Calculations on rhombohedral TiTa2NbMo4 (R-3m) with HSE12 yield a calculated bandgap of 0.00 eV.
Calculations on triclinic Sc4Ta2BC3 (P1) with hybrid DFT (HSE06) yield a ΔE_f of -0.64 eV per atom.
With DFT (PBEsol), we obtain for a (101)-oriented tetragonal BaLa4 surface (I4/mmm) (3.7 Å film) an electronic density of states near the Fermi level (within about 0.2 eV) of 2.527 states/eV per atom.
Calculations on rhombohedral Mn3Cr5Fe3Si5 (R3m) with PBEsol+DMFT yield a largest local d moment surviving at long times in the paramagnet of 1.840 μ_B, a largest instantaneous d-shell magnetic moment of 2.518 μ_B and a quasiparticle mass renormalisation of 2.797.